{"compound": "Cu", "space_group": "Fm-3m", "system": "Ag on Cu's site at the coherent twin boundary on (111)", "method": "PBEsol on r2SCAN geometries", "remark": "not checked against measurements", "ΔE_seg (site adjacent to the fault plane, nearest position, negative = segregation favored) [eV]": -0.011}
{"compound": "InGaZnO4", "space_group": "P2/m", "system": "Si on Ga's site next to interstitial O, Ga and Zn ordered in rows, charge -1, on the O site with 2 Ga at 1.89 to 1.90 Å and 2 Zn at 1.99 to 2.34 Å, atom: O with 1 Si at 1.70 Å, 1 Ga at 1.84 Å and 1 Zn at 2.03 Å, part of the defect", "method": "PBEsol ΔSCF on r2SCAN geometries", "remark": "such values missed their lab check", "ΔEB(O 1s) relative to the perfect-crystal O site average [eV]": -1.06}
{"compound": "silicon (Si)", "system": "Ta_i defect, charge 0, spin 1/2, about C3v symmetry, nucleus: Si with 4 Si at 2.32 to 2.48 Å and 1 Ta at 2.46 Å, 2.46 Å from the atom with the most spin, mean of 3 alike", "method": "DD-PBE0 on HSE06 geometries", "remark": "sensitive to the k-mesh; the isotropic part lacks core polarization", "isotropic part of the ²⁹Si hyperfine tensor [MHz]": 2.14, "²⁹Si dipolar hyperfine coupling T (A∥ = a_iso + 2T) [MHz]": -0.55}
{"compound": "W-site Co paired with a neighbouring S vacancy in free-standing ML 2H-WS2", "method": "r2SCAN+rVV10", "most stable charge state for EF at midgap [e]": 0.00}
{"compound": "(101)-oriented α-cristobalite SiO2 capped with 4.9 OCH3 per nm² of surface", "system": "reaction BuSH → SBu* + H* (by S-H scission, opening one of the surface's Si-O bonds; BuSH = butanethiol), 1.63 nm² cell", "method": "HSE06-D3(BJ)//r2SCAN+rVV10", "remark": "r2SCAN+rVV10 missed its lab check on barriers", "activation barrier from the adsorbed state [eV]": 1.95, "ΔE‡ relative to the separated reactants [eV]": 1.44}
{"compound": "CHF3 adsorbed on bare C54-TiSi2(001)", "system": "coverage 0.64 per nm², intact", "method": "optB88-vdW", "remark": "the thin slab distorts; the surface is metastable, as it has a lower form", "shortest F(adsorbate)-Ti(surface) bond length [Å]": 2.33}
{"compound": "La4B4Cl5", "space_group": "C2/m", "system": "r2SCAN structure, axes b < c < a", "method": "r2SCAN+SOC + Boltzmann transport with a constant mean free path", "remark": "not checked against measurements", "transverse orbital magnetoresistance Δρ/ρ at Bλ = 100 T nm (averaged over three axes) [%]": 1.7, "transverse orbital magnetoresistance Δρ/ρ at Bλ = 1000 T nm (averaged over three axes) [%]": 60, "orbital contribution to the longitudinal magnetoresistance at Bλ = 100 T nm, averaged over x, y and z [%]": 1.2, "orbital contribution to the longitudinal magnetoresistance at Bλ = 1000 T nm, averaged over x, y and z [%]": 24}
{"compound": "Al(CH3)2Br* on Al/Sc-terminated Al3Sc(111)", "method": "rev-vdW-DF2", "remark": "some starts fell apart, so it may be short-lived", "ΔE_ZPE upon adsorption [eV]": 0.01, "net QTAIM charge on the adsorbate [e]": -0.40, "change in work function due to adsorption of one adsorbate per 1.16 nm² [eV]": 0.20, "highest adsorbate normal-mode frequency (harmonic approximation) [cm^-1]": 3008}